Computed values

Sc₄Co₂Au (R3̄m), (0001) facet, 7.1 Å film; r²SCAN; work function: 2.7 eV
NbMoSe₄, neutral missing molybdenum atom in a sheet, 36-atom cell; rMS-RPBEl; work function: 5.3 eV
Mo₂Rh₂Pt₅ (C2/m), (001) facet, 15.6 Å film; HSE06; work function: 5.0 eV
Cu5Al4 (I4/mmm), (110) surface, 16.7 Å film; r²SCAN; work function: 4.5 eV